Task: estimate the GGA-PBEsol result for GeSi3O8 (P3) (-1.6% uniaxial strain along [0001]).
Answer: directionally averaged hole effective mass (harmonic mean) 1.877 m₀, strain energy Es 2.565 meV atom⁻¹ and uniaxial stress σ (positive in tension) -3.100 GPa

Task: estimate the r²SCAN result for InGaAl2N4 (Pm).
Answer: directionally averaged hole effective mass (harmonic mean) 0.617 m₀

Task: estimate the r²SCAN result for Mg2Hg2SeTe3 (Fmm2).
Answer: directionally averaged hole effective mass (harmonic mean) 0.235 m₀

Task: estimate the r²SCAN result for NaLaSn2O6 (sodium lanthanum tin oxide) (Fm-3m) (at p = 10 GPa) (remark: doubtful).
Answer: directionally averaged hole effective mass (harmonic mean) 1.158 m₀

Task: estimate the PBE+D3(BJ) result for HfSSe (P3m1).
Answer: directionally averaged hole effective mass (harmonic mean) 0.289 m₀, G_VRH 27.35 GPa, VRH-averaged elastic modulus E 66.21 GPa, elastic constant C11 131.8 GPa and elastic constant C12 25.45 GPa

Task: estimate the r²SCAN result for GaAlP2 (gallium aluminum phosphide) (Pmc2_1).
Answer: directionally averaged hole effective mass (harmonic mean) 0.369 m₀

Q: What does WC give for Al4P3As (Amm2) (+2% biaxial strain in the (001) plane)?
A: The directionally averaged hole effective mass (harmonic mean) is 0.290 m₀.

Task: estimate the GGA-PBE result for Sn3N4 (tin nitride) (P31c) (remark: doubtful).
Answer: directionally averaged hole effective mass (harmonic mean) 1.498 m₀

Task: estimate the DFT-LDA result for Ba3SeTe2 (P-6m2).
Answer: directionally averaged hole effective mass (harmonic mean) 0.417 m₀

Task: estimate the DFT-LDA result for WMo3S3Se5 (P3m1) (remark: doubtful: the gap is so narrow that the bands may be inverted).
Answer: directionally averaged hole effective mass (harmonic mean) 1.087 m₀

Q: What does GGA-PBEsol give for Rb2TaNbO6 (Pmm2) (remark: doubtful)?
A: The directionally averaged hole effective mass (harmonic mean) is 1.624 m₀.

Task: estimate the GGA-PBEsol result for BaHgF4 (barium mercury fluoride) (R-3m) (remark: doubtful).
Answer: directionally averaged hole effective mass (harmonic mean) 2.442 m₀

Q: What does DFT-LDA give for SnGe3Si2N8 (Pm) (+1% equibiaxial strain in (001))?
A: The directionally averaged hole effective mass (harmonic mean) is 1.822 m₀, the strain energy Es is 2.094 meV atom⁻¹ and the mean in-plane stress σ∥ (positive = tensile) is 2.814 GPa.

Task: estimate the TPSS result for PbSi7C8 (Pm).
Answer: directionally averaged hole effective mass (harmonic mean) 0.598 m₀

Q: What does PBE+D4 give for NaBiO2 (sodium bismuth oxide) (C2/c) (uniaxial strain ε = -1.5% along [001])?
A: The directionally averaged hole effective mass (harmonic mean) is 0.462 m₀, the strain energy Es is 1.358 meV atom⁻¹ and the uniaxial stress σ (positive in tension) is -1.841 GPa.

Task: estimate the revPBE result for Ga7AlP8 (gallium aluminum phosphide) (P3m1) (-2% equibiaxial strain in (0001)).
Answer: directionally averaged hole effective mass (harmonic mean) 0.270 m₀, strain energy Es 10.20 meV atom⁻¹ and mean in-plane stress σ∥ (positive = tensile) -3.870 GPa